Computed values

CuPdIn (C2/m), fixed PtPdIn cell | r²SCAN | λep 0.526 | electron mean free path at 300 K 7.778 nm